First-principles data

When ordered W0.5Mo0.5S2 (P-3m1, #164) (+1% biaxial strain in the (0001) plane) is calculated with MACE-MPA-0+D3(BJ) (machine-learned potential), the E(ε) − E(0) is 3.692 meV/atom and the direction-averaged in-plane stress σip (positive for tension) is 3.233 GPa.

We ran PET-OMat-S+D3(BJ) (machine-learned potential) on a two-dimensional structure of BiSb3S3Te3 (+1.5% biaxial strain in its plane) and found that its E(ε) − E(0) is 2.838 meV/atom and its mean in-plane 2D stress (positive = tensile) is 1.008 N/m.